Calculated properties

Q: What does HSE06 give for interstitial Fe in wurtzite ZnO (space group P63mc) (charge +2, 4 unpaired electrons)?
A: The smallest eigenvalue of the on-site force-constant matrix of Fe is 8.6 eV/Å², the middle eigenvalue of the on-site force-constant matrix of Fe is 9.9 eV/Å² and the on-site IFC of Fe (stiffest axis) is 17.6 eV/Å².

Task: estimate the PBEsol result for Fe_i in AlSb (space group F-43m) (q = +1, 3 unpaired spins) (remark: sensitive to a small gap between the defect's levels).
Answer: smallest eigenvalue of the on-site force-constant matrix of Fe 1.5 eV/Å², middle eigenvalue of the on-site force-constant matrix of Fe 1.5 eV/Å² and on-site IFC of Fe (stiffest axis) 2.3 eV/Å²